With HSE06-D3(BJ)//r2SCAN+rVV10, we obtain for the reaction Cl* + aniline → NHPh* + HCl on chlorinated monoclinic HfO₂(1̄11) slab with a terminal Cl density of 2.3 nm⁻² and a bridging Cl density of 6.9 nm⁻² (1.31 nm² cell) (remark: not checked against measurements; includes the strain of a crowded layer) a ΔE_r for forming the adsorbed products from the non-interacting reactants of 0.52 eV, an energy of the separated products relative to the separated reactants of 0.78 eV and a byproduct desorption energy, E_des of 0.27 eV.